MoS2Se2W (space group Cm), +1.2% uniaxial deformation along [001] | GFN1-xTB (tight binding) (remark: doubtful: it relaxed to a cell whose proportions differ from the given one's by over 8%) | harmonic average of the effective mass of holes over crystal directions 0.876 m_e | total energy per atom referenced to zero strain 1.232 meV per atom | σ_uniaxial (tensile > 0) 1.798 GPa
In2GaAl5N8 (indium gallium aluminum nitride) (space group P3m1), +0.8% isotropic strain within the (0001) plane | DFT-PBE | harmonic average of the effective mass of holes over crystal directions 0.790 m_e | total energy per atom referenced to zero strain 1.595 meV per atom | average in-plane stress (tensile positive) 2.749 GPa
AlAs4Ga4P (space group Cm) | rSCAN | harmonic average of the effective mass of holes over crystal directions 0.151 m_e
O4SiSn (space group C2), +1% uniaxial deformation along [001] | DFT-PBEsol (remark: doubtful) | harmonic average of the effective mass of holes over crystal directions 6.390 m_e
gamma-germanium(IV) nitride | DFT-PBE (remark: doubtful) | harmonic average of the effective mass of holes over crystal directions 0.962 m_e
Pd3Nb2S8 (palladium niobium sulfide) (space group Pbam) | optB88-vdW | harmonic average of the effective mass of holes over crystal directions 0.783 m_e
scandium(III) selenide (Sc2Se3) (space group Pnma) | revTPSS | harmonic average of the effective mass of holes over crystal directions 0.540 m_e
Bi2SbScSe2Te4, free-standing 2D crystal | DFT-PBE | harmonic average of the effective mass of holes over crystal directions 0.531 m_e
bismuth(III) telluride (Bi2Te3), free-standing 2D crystal | DFT-PBEsol | harmonic average of the effective mass of holes over crystal directions 0.550 m_e
Hf2ZrTiO8 (hafnium zirconium titanium oxide) (space group Cm), under 8 GPa | DFT (r2SCAN) | harmonic average of the effective mass of holes over crystal directions 2.526 m_e
CdO6Si2Zn (space group C2/c) | DFT-PBEsol (remark: doubtful) | harmonic average of the effective mass of holes over crystal directions 2.552 m_e
NaGaS2 (sodium gallium sulfide) (space group I-42d) | DFT-PBE | harmonic average of the effective mass of holes over crystal directions 0.638 m_e
cubic perovskite lanthanum aluminum oxide, shear strain of +1.12% between the [001] and [110] directions | DFT-PBEsol | harmonic average of the effective mass of holes over crystal directions 0.883 m_e | total energy per atom referenced to zero strain 0.659 meV per atom | shear component of the stress tensor 1.791 GPa
TiVO4 (space group P21/m), -4.5% biaxial strain in the (100) plane | DFT-PBE (remark: doubtful: the cell's symmetry or starting geometry may have kept it from a lower structure) | harmonic average of the effective mass of holes over crystal directions 4.642 m_e | total energy per atom referenced to zero strain 34.84 meV per atom | average in-plane stress (tensile positive) -7.401 GPa
Mg7Se6Te2Zn (space group Amm2) | DFT (LDA) (remark: doubtful) | harmonic average of the effective mass of holes over crystal directions 0.668 m_e
ClITl2 (space group Amm2) | WC | harmonic average of the effective mass of holes over crystal directions 0.332 m_e